{"formula": "monoclinic YAuO2", "sg": "P2/c", "xc": "DFT-r2SCAN", "atomic volume [Å^3/atom]": 15.9}
{"formula": "hexagonal Rh3InBi2", "sg": "P63/mcm", "xc": "rev-vdW-DF2", "atomic volume [Å^3/atom]": 21.1}